Calculated properties

According to r2SCAN, Ta2ZnGa5 [P-4m2] (remark: −0.64 eV on another face) has an adsorption energy of H by r2SCAN of -0.21 eV.

According to RPBE, the (100) surface of Ru5PtGa6 [Immm] has a surface energy of 1.43 J/m².

According to r2SCAN, Hf2Zr2O(111) surface [C2/m] has a surface energy of 1.81 J/m².

According to r2SCAN, the Be interstitial in scheelite-type YVO4 has a binding energy of one added Be atom of 0.94 eV, a volume that one added Be atom takes up of 3.2 Å³ and a change of the cell's net moment with one Be atom added of 2 μB.

At the r2SCAN level, a neutral missing O atom in In2MoO6 [P321] (remark: unsure) shows a change of the net moment by a vacancy of 0.00 μB.

According to HSEsol, Mg11Cd4SnTe16 [I-42m] has a volume of 34.0 Å³ per atom.

According to r2SCAN+rVV10, Cs3Pd2Hg7 [I4/mmm] has a net magnetic moment of 0.00 μB per atom.

At the band alignment in G0W0 (on r2SCAN's bands) level, AlSb(110) surface [F-43m] (against: water) shows an ionisation energy by G0W0 of 5.70 eV, a margin for making hydrogen at pH 7 by G0W0 of 0.31 eV, a margin for making oxygen at pH 7 by G0W0 of 0.45 eV and a limiting margin for splitting neutral water by G0W0 at the most stable face of 0.31 eV. As measured, it has an ionisation energy of 5.22 eV (single crystal, (110) face, 2e+17 carriers per cm³, 300 K, p-type, photoemission threshold).

According to r2SCAN+rVV10, Ca3Zr2O7 [Cmc2_1] has a formation energy of -3.56 eV per atom.

According to r2SCAN+rVV10, Na3GdI3Br3 [R3] has a volume of 33.9 Å³ per atom.

According to HSE06, thortveitite-type In2Si2O7 has a calculated least direct gap of 4.78 eV and a calculated band gap with spin-orbit coupling of 4.71 eV.

According to r2SCAN, CdGa4Bi4S [R3m] has a formation energy of -0.16 eV per atom.

According to RPBE, the (100) surface of Sc3Ni6Ge2 [Im-3m] (slab: large) has an adsorption energy of H by RPBE of -0.68 eV, an adsorption energy of S by RPBE of -3.93 eV and an adsorption energy of H less that of S by RPBE of 3.26 eV.

According to RPBE, PdGeSb [Pbca] (face: (0 1 0)) (remark: on (010)) has a potential of zero charge in RPBE of -0.36 V and a double layer's capacitance in RPBE of 15.3 μF/cm².

According to r2SCAN, ordered Mg0.4Zn0.6Se0.2S0.8 [I-4m2] has a formation energy of -1.20 eV per atom.

According to r2SCAN, Ag4Bi2O5 [Pnna] has an electronic permittivity by r2SCAN of 6.41.